First-principles data

When InAl2NAs2 (P3m1) (ε_biax = -0.5% in the (0001) plane) is calculated with PBEsol, the calculated band gap E_g is 0.00 eV.